[r²SCAN] ordered HgTe₀.₇₅S₀.₂₅ (space group I4̄2m, no. 121): incompressibility = 43 GPa
[r2SCAN+rVV10] Cu₂KSe₄V (space group Ama2, no. 40): incompressibility = 28 GPa